DFT results

An F atom (in F5W; bonded to W; F-W 1.88 Å) of reacted WF6 (split into F5W (on In and O) and F (on In)) on clean bixbyite In₂O₃(111) surface (coverage 0.56 × 10¹⁴ cm⁻²) was studied in r2SCAN on r2SCAN+rVV10 geometries (remark: other products may be lower; less sure, as electrons probably drifted into a level that the hole pulls down), where its Bader charge of F (with the core hole, counting its charge) equals 0.05 e and its adsorbate's gain of Bader electrons with the core hole (which overstates the charge transfer) equals 0.34. An N atom (in C8H24N4Ta; bonded to 2 C and Ta; one of 4 alike) of the adsorbed product of the step O-H* + Ta(NMe2)5 → O-Ta(NMe2)4* + HNMe2 on hydroxylated β-Ga₂O₃(010) surface with 5.8 terminal and 5.8 bridging OH groups per nm² (coverage 0.73 × 10¹⁴ cm⁻²) was studied in r2SCAN ΔSCF on r2SCAN+rVV10 geometries (remark: its lab check passed, but had no case like this; the product may have lower forms), where its core-level N 1s binding energy (from the vacuum level of the adsorbate-free surface, calibrated to one measured line) equals 402.20 eV. As on Ga's site next to a vacancy of Ga in zinc-blende GaAs (F-43m) (charge 0, spin 1/2, about C1 symmetry, nucleus: As with 3 Ga at 2.42 to 2.45 Å, 3.66 Å from the atom with the most spin) was studied in PBEsol on HSE06 geometries (remark: probably depends on the cell's size; the isotropic part lacks core polarization; in a test radical the isotropic part was over 25% off the all-electron value), where its isotropic ⁷⁵As hyperfine coupling a equals 43.3 MHz and its axial ⁷⁵As hyperfine coupling b (A∥ = a + 2b) equals 11.4 MHz. Within r2SCAN ΔSCF on r2SCAN+rVV10 geometries, a surface Al atom (bonded to 4 O, and to O of the adsorbate; 1.8 Å below the adsorbate-free surface's top heavy atom) beside intact adsorbed BuPO3H2 on amorphous Al2O3 with 7.2 OH per nm² (coverage 0.45 per nm²) (remark: its lab check passed, but had no case like this; one small patch, and a learned potential made the glass; the surface is metastable, as it has a lower form) is found to have a core-level Al 2p3/2 binding-energy shift (relative to the substrate's own line) of 0.64 eV, an initial-state part of the Al 2p3/2 shift (relative to the substrate's own line) of 0.49 eV and a final-state (screening) part of the Al 2p3/2 shift (relative to the substrate's own line) of 0.15 eV.